compound; space group; theory; B_0 [GPa]
Mo5WTa6; Immm, orthorhombic; MACE-MPA-0 (machine-learned potential); 275
CH7Ga3O; P-1; r2SCAN+D3(BJ); 5